1. ordered Zr$_{0.5}$Ti$_{0.5}$O$_{2}$ (No. 13), +2.4% biaxial strain in the (001) plane: PBEsol maximum distance from Zr to its first-shell neighbors 2.115 Å, ε$_{⊥}$ (normal to the (001) plane) -3.205 %
2. ordered Hf$_{0.875}$Zr$_{0.125}$C (No. 12), at 5 GPa: PBE maximum distance from Zr to its first-shell neighbors 2.325 Å, volumetric strain -1.998 %
3. ordered Hf$_{0.25}$Zr$_{0.75}$O$_{2}$ (No. 38), -3% biaxial strain in the (001) plane: r²SCAN maximum distance from Zr to its first-shell neighbors 2.047 Å, ε$_{⊥}$ (normal to the (001) plane) 1.546 %
4. Zr$_{5}$HfN$_{6}$ (No. 8), -0.8% biaxial strain in the (001) plane: PBEsol maximum distance from Zr to its first-shell neighbors 2.310 Å, ε$_{⊥}$ (normal to the (001) plane) 0.571 %
5. SrZrO3 (Imma): PBEsol maximum distance from Zr to its first-shell neighbors 2.092 Å
6. ordered Hf$_{0.5}$Zr$_{0.5}$O$_{2}$ (No. 11), -0.8% biaxial strain in the (001) plane: PBEsol maximum distance from Zr to its first-shell neighbors 2.087 Å, ε$_{⊥}$ (normal to the (001) plane) 0.638 %
7. ordered Zr$_{0.5}$Ti$_{0.5}$Ge (No. 38), +2% biaxial strain in the (001) plane: LDA maximum distance from Zr to its first-shell neighbors 3.112 Å, ε$_{⊥}$ (normal to the (001) plane) -2.733 %
8. ZrSi2N4 (Pm), -1.2% uniaxial strain along [010]: PBE maximum distance from Zr to its first-shell neighbors 2.122 Å, avg. transverse strain ε$_{T}$ 0.229 %